Simulation summary

At the WC level, ordered MgSe₀.₅Te₀.₅ in P3m1 shows a formation enthalpy of -1.03 eV atom⁻¹.
According to r2SCAN, intermetallic Au₂TiAl in P4/mmm has a formation enthalpy of -0.45 eV atom⁻¹.